DFT results

compound; symmetry; functional; electronic part of the relative permittivity at the r²SCAN level; experiment
triclinic B₂H₂In₂O₁₈P₄Rb₂; P1̄, triclinic; DFT (r2SCAN); 2.59; -
tetragonal AgBO₄Zn₂; I4̄2m, tetragonal; DFT (r2SCAN); 4.29; -
clinopyroxene ZnSiO3; C2/c; DFT (r2SCAN); 3.05; -
triclinic Cu₇Ga₈LiO₁₆; P1, triclinic; DFT (r2SCAN); 5.50; -
monoclinic BaS₄Sn₃; Pm, monoclinic; DFT (r2SCAN); 9.74; -
Ba4Nb2WO12; R3m; DFT (r2SCAN); 4.60; -
triclinic B₂BaNa₄O₃₀Si₁₀Ti₂; P1̄, triclinic; DFT (r2SCAN); 2.77; -
SrAu2O4; I41/a; DFT (r2SCAN); 5.84; -
rhombohedral AlAsSZn; R3m, rhombohedral; DFT (r2SCAN); 6.76; -
hexagonal NaNbS₂; P6₃/mmc, hexagonal; DFT (r2SCAN); 10.59; -
Ba2PbB6O12; R-3; DFT (r2SCAN); 2.94; -
trigonal AgAuO₄Sc₂; P3̄m1, trigonal; DFT (r2SCAN); 6.01; -
tetragonal ordered Mg₀.₅Hg₀.₅S; P4̄m2, tetragonal; DFT (r2SCAN); 5.62; -
orthorhombic Se₃SrZr; Pnma, orthorhombic; DFT (r2SCAN); 8.38; -
CuC3N3H4Cl; P-1; DFT (r2SCAN); 3.26; -
β-CaO₆P₂; -; DFT (r2SCAN); 2.56; -
rhombohedral FLaO; -; DFT (r2SCAN); 3.42; -
stannite-type CuGaS₄Zn₂; -; DFT (r2SCAN); 6.29; -
AgIn2AsSe2; Cc; DFT (r2SCAN); 10.58; -
tetragonal AgGa₅S₈; P4̄2m, tetragonal; DFT (r2SCAN); 5.55; -
orthorhombic AsN₃Zn₂; Cmc2₁, orthorhombic; DFT (r2SCAN); 5.76; -
GaAlP2; I-42d; DFT (r2SCAN); 8.29; -
monoclinic Ag₂GeHgS₂Te₂; C2, monoclinic; DFT (r2SCAN); 9.67; -
Li3Zn2SbO6; C2/m; DFT (r2SCAN); 3.55; -
orthorhombic KO₆TaW; Ima2, orthorhombic; DFT (r2SCAN); 4.17; -
orthorhombic perovskite O₃PbZr; Pbam, orthorhombic; DFT (r2SCAN); 5.63; electronic permittivity = 4.8
monoclinic ordered Mg₀.₈Zn₀.₂O; C2/m, monoclinic; DFT (r2SCAN); 3.28; -
CsNa3Li12Si4O16; I4/m; DFT (r2SCAN); 2.61; -
zinc-blende AlAs; F4̄3m, cubic; DFT (r2SCAN); 8.18; electronic permittivity = 8.16 (sphalerite, extrapolated to high frequency)
CsLuZnS3; Cmcm; DFT (r2SCAN); 4.45; -
orthorhombic AgGaS₃Zn; C222₁, orthorhombic; DFT (r2SCAN); 6.00; -
trigonal Cl₄I₃Nb₃Se; P3m1, trigonal; DFT (r2SCAN); 7.23; -